Simulation summary

DFT (PBE) predicts that hexagonal diamond Si (remark: doubtful: it includes the strain energy of another functional's geometry) has an energy relative to the diamond cubic phase of 11.57 meV per atom.
PET-OMat-S (machine-learned potential) gives white tin (Sn) an energy relative to the diamond cubic phase of 29.17 meV per atom.